At the optB88-vdW on rev-vdW-DF2 geometries level, an ordered monolayer of the phosphonic acid C6H7O3P (R-PO(OH)2 → RPO3H* + ½ H2, R = phenyl) on clean Nb(110) single-crystal surface (remark: this kind of calculation missed its lab check; at one density or more, a packing that reacted further is lower, so the layer may not last; at one density or more, a ring has leant over, and binds through its carbons; at one density or more, a proton has passed between the heads, so the equation gives their average form) shows a packing density with the lowest energy per molecule (out of 3.72, 4.34 and 5.21) of 3.72 molecules/nm². At the HISS level, interstitial N atom in the vicinity of the SiO2/Si3N4 interface (5.6 Å into the amorphous SiO2 from interface 1, bonded to 1 O + 1 Si at charge 0, bonded to 1 O + 2 Si at charge -1, Fermi level at the VBM of amorphous Si3N4, against N2 molecules) (remark: one site in one model; not checked against measurements) shows a formation energy (charge 0) of 3.89 eV and a formation energy (charge -1) of 7.12 eV. According to DFT (PBEsol), the band of the twist of BH2 bonded to two Ge (mixed with the wag of H bonded to B and Ge; one mode per cell) at the reacting site after the step B2H6(g) → BH3* + BH3(g) (at the two atoms of one dimer (bare Ge and bare Ge)) on otherwise hydrogen-saturated 2×1 germanium (001) surface (computational cell 2.6 nm² in area) (remark: the product may have lower forms) has a harmonic wavenumber of 893 cm-1. According to ωB97X-D3(BJ), the exchange reaction Si(CH3)(OCH3)3(g) + Al(CH3)3(g) → Si(CH3)2(OCH3)2(g) + Al(CH3O)(CH3)2(g) has a reaction entropy at 298 K and 1 bar of -0.6 J/(mol K) and a zero-point contribution to the reaction enthalpy of 3.2 kJ/mol. At the hybrid DFT (HSE06) level, F(O)–Si(Hf) in hafnium oxide HfO2 (Pca2_1, #29) (charge 0, spin 1/2, on the O site with 3 Hf at a mean 2.10 Å, about C1 symmetry, nucleus: Hf with 7 O at 2.02 to 2.26 Å, 3.39 Å from the atom with the most spin) (remark: this charge is never the stable one; the electron may be partly the host's own) shows a net spin on the atom (in its Voronoi cell) of 0.009 electrons, a net p spin on the atom (in its PAW sphere) of 0.001 electrons and a net d spin on the atom (in its PAW sphere) of 0.008 electrons. According to DFT (r2SCAN), S(i) in cobalt silicide CoSi (P2_13, #198) (in equilibrium with S2 at 1 bar, compound phases excluded) (remark: not checked against measurements; the small cell strains the interstitial, raising its energy) has a log10 of the solubility in S atoms per host atom (100 °C) of -92.5, a log10 of the solubility in S atoms per host atom (400 °C) of -53.5 and a log10 of the solubility in S atoms per host atom (800 °C) of -35.4. According to rev-vdW-DF2, adsorbed CH2CH2OH on the rhodium (111) surface already bearing 1.9 methylcyclopentadienyl groups per square nanometer (slab area 1.57 × 10⁻¹⁴ cm² per cell) has a shortest bond from adsorbate C to surface Rh of 2.09 Å, a shortest bond from adsorbate O to surface Rh of 2.30 Å, a longest C-H bond length within the adsorbate of 1.11 Å, a C-C bond length within the adsorbate of 1.51 Å, a C-O bond length within the adsorbate of 1.46 Å and a O-H bond length within the adsorbate of 0.98 Å. At the DFT (r2SCAN) level, S diffusion along the coincidence interface of Ir(111) with bcc Ta(110) (matched at 6:5 surface cells, rotated by 19.5°, Ta strained by 0.8% and -1.3%) (remark: this method missed its lab check; an idealized interface; metastable, as the host can rebuild around the defect; the defect probably lies lower away from the interface) shows an activation energy including any defect formation (along [-101]) of 0.54 eV and an activation energy including any defect formation (along [1-21]) of 0.54 eV. According to PBEsol on r2SCAN geometries, Bi diffusion by exchange with a vacancy in nickel silicide Ni3Si (Pm-3m, #221) (starting pair Bi_Ni–V_Ni, lowest pair with Bi at Si's site, elemental or spontaneous-vacancy rich limits, no competing compounds) (remark: the same calculation in r2SCAN missed its lab check; an upper bound; diffusion in real samples may be far faster) has an activation energy of diffusion with equilibrium vacancies (Ni-rich) of 2.29 eV and an activation energy of diffusion with equilibrium vacancies (Si-rich) of 1.58 eV. According to DFT (PBEsol), adsorbed atomic H on the (111) surface of Ir (Fm-3m, #225) (H* in the middle of the terrace (CN = 2 to terrace Ir), one adsorbate per 8.1 Å step length, non-reconstructed (332) vicinal slab, 12.5 Å terraces, close-packed B-step with a triangular microfacet) has a height above the unrelaxed terrace of 1.12 Å and a shortest H-Ir distance of 1.80 Å. At the DFT (r2SCAN) level, an O atom (bonded to 2 Ga and 1 Zn; to 3 Ga and 1 Zn without the defect; 1.86 Å from the defect) at an O vacancy (charge +2; the missing O was bonded to 2 Ga and 1 Zn; nearest metals Ga at 1.6 Å, Ga at 2.0 Å, Zn at 2.0 Å, Zn at 3.0 Å and Zn at 3.4 Å) in amorphous Ga-Zn oxide (Ga:Zn = 1:1) (remark: not checked against measurements; a learned potential made the glass; includes a lasting rearrangement of the glass; without the cell's charged background, about 0.2 eV higher per unit of positive charge; with the core hole its sign may differ) shows an initial-state O 1s binding-energy shift (relative to its element's mean in the defect-free film) of 0.19 eV and an initial-state O 1s binding-energy shift (relative to the same atom without the defect) of -0.33 eV. According to RPBE ΔSCF on r2SCAN+rVV10 geometries, a C atom (in C12H9Co2O6; bonded to 4 C) of reacted dicobalt hexacarbonyl tert-butylacetylene (split into C12H9Co2O6 (on Pt) and H (on Pt)) on uncovered (111) face of platinum (coverage 0.94 × 10¹⁴ cm⁻²) (remark: its lab check passed, but had no case like this; other products may be lower) has a core-level C 1s binding energy (from the Fermi level, calibrated to one measured line) of 284.36 eV. At the BEEF-vdW on rev-vdW-DF2 geometries level, an ordered monolayer of the sulfonic acid C18H38O3S (R-SO3H → RSO3* + H*, R = octadecyl, H* on a surface anion) on bare wurtzite ZnO(10-10) (3.98 molecules per nm², 2 per cell) (remark: not checked against measurements) shows a reaction energy per molecule (from the uncoated surface and the gas, negative if favourable) of -3.60 eV. According to r2SCAN+rVV10, the band of the bend of CH bonded to two C and Hf (mixed with the C-C stretch of CH bonded to two C and Hf; skeletal bend at Hf bonded to six C and two O; the 4th highest in wavenumber of 7 such; one mode per cell) at the reacting site after the step O-H* + Hf(MeCp)2Me(OMe) → O-Hf(MeCp)Me(OMe)* + MeCpH on α-cristobalite SiO2(101) with 4.9 single silanols per nm² (1.6 nm² cell) (remark: the product may have lower forms) has a share of the named motion in the band of 39 %. At the ωB97M-V/C-PCM//B3LYP-D4 level, the H2O2-induced oxidation in water of the Si–Ge linkage in a Si(GeH3)(OH)2–GeH3 cluster representing SiGe (1 further explicit water, etchant at 1 mol/L, multistep oxidation) (remark: this method missed its lab check) shows a Gibbs energy of the reactant complex relative to the separated reactants (25 °C) of 24.4 kJ/mol, a Gibbs energy of the first transition state relative to the separated reactants (Si-O forms and 2 H transfers, 25 °C) of 106.5 kJ/mol, a Gibbs energy of the intermediate relative to the separated reactants (adduct, 25 °C) of 67.3 kJ/mol, a Gibbs energy of the second transition state relative to the separated reactants (Ge-O forms, Si-Ge breaks, O-O breaks and H transfer, 25 °C) of 83.1 kJ/mol and a Gibbs energy of the product complex relative to the separated reactants (25 °C) of -456.6 kJ/mol. At the DFT (r2SCAN) level, an O atom (bonded to 2 Ga and 1 Zn; 2.58 Å from the defect) at interstitial H (charge +1; as a hydroxyl; nearest metals Ga at 2.3 Å, Ga at 2.4 Å, Ga at 2.7 Å, Ga at 2.9 Å and Ga at 3.0 Å) in non-crystalline Ga-Zn oxide of metal composition Ga:Zn = 5:1 (remark: such values missed their lab check; a learned potential made the glass; the sign means little, as η is near 1) shows a quadrupole coupling C_Q of ¹⁷O of 5.32 MHz and a field-gradient asymmetry η of 0.93. At the r2SCAN+rVV10 level, cleavage on the (0001) plane of molybdenum telluride MoTe2 (P6_3/mmc, #194) (2H, Te/Te termination, interplanar spacing 3.52 Å at the cut) (remark: on a k-mesh that may miss the band edges) shows a computed band gap (at a rigid opening of 1.05 Å) of 1.00 eV, a computed band gap (at a rigid opening of 1.4 Å) of 1.01 eV, a computed band gap (at a rigid opening of 1.9 Å) of 1.02 eV, a computed band gap (at a rigid opening of 2.6 Å) of 1.02 eV and a computed band gap (at a rigid opening of 3.6 Å) of 1.02 eV. At the hybrid DFT (HSE06) level, Bi on Hf's site in 1T-HfS2 (P-3m1) shows a distance from the Bi atom to its nearest neighbour, S (charge 0) of 2.67 Å, a displacement of the Bi atom from the lattice site (charge 0) of 0.01 Å, a distance from the Bi atom to its nearest neighbour, S (charge -1) of 2.70 Å and a displacement of the Bi atom from the lattice site (charge -1) of 0.01 Å. According to transition-state theory on r2SCAN+rVV10, the reaction SiH2Br2(g) → SiH2Br* + Br* (dissociative adsorption; SiH2Br goes to the Si rest atom and Br to the Si adatom) at an adatom and the nearest rest atom (bare Si and bare Si) on clean silicon (111) surface with a 2×2 array of adatoms (slab model with a 1.54 nm² lateral cell) (remark: this method missed its lab check on barriers; a lower path may exist) has a log10 of the rate constant of crossing the barrier in s⁻¹ (from the adsorbed state, 800 °C) of 10.9 and a log10 of the rate constant of crossing the barrier in s⁻¹ (from the adsorbed state, 1000 °C) of 11.1. According to PBEsol on rescaled r2SCAN geometries, cleavage through a sheet of interstitial H in the (100) plane of Mo (Im-3m) (2.52 H per nm² or 1 per 4 primitive cells of the plane, neutral cell, cut between atomic planes 1.58 Å apart) (remark: not checked against measurements; may be of another magnetic state) has a relaxed work of separation (both faces together) of 6.55 J/m². At the HISS level, an O vacancy with added H near the interface of amorphous ZrO2 on amorphous Al2O3 (0.1 Å into the amorphous Al2O3 from interface 1) (remark: one site in one model; the defect moves or rebonds away from this site; a lower structure may be missing; the passivant doesn't stay bonded at the defect; includes a wider rearrangement of the stack; not checked against measurements) shows a passivation reaction energy (negative if exothermic) exchanging atoms with H2 molecules (Fermi level at mid-gap of amorphous ZrO2) of -0.53 eV. According to r2SCAN on HSE06 geometries, Y(Al)–Vac(O) in α-Al2O3 (charge +1, spin 1/2, about C1 symmetry, nucleus: O with 4 Al at 1.88 to 2.09 Å, 1.94 Å from the atom with the most spin) (remark: in a test radical the isotropic part was over 25% off the all-electron value) has an isotropic ¹⁷O hyperfine coupling a of -19.9 MHz and an axial ¹⁷O hyperfine coupling b (A∥ = a + 2b) of -4.29 MHz. According to r2SCAN+rVV10, antipolar orthorhombic (Pbca) Hf0.5Zr0.5O2 with Tm on 6.25% of the cation sites and compensating vacancies on 1.56% of the O sites (stress-free, one quasi-random Hf15Zr15Tm2O63 cell) (remark: not checked against measurements) has a shortest edge of the pseudocubic cell of 5.026 Å, a middle edge of the pseudocubic cell of 5.091 Å and a longest edge of the pseudocubic cell of 5.250 Å. At the ωB97M-V//ωB97X-D3(BJ) level, gaseous WI6 (name: tungsten hexaiodide) (remark: not checked against measurements; unsure, as CCSD(T) disagrees; the neutral has a lower form) shows an adiabatic electron affinity of 4.68 eV.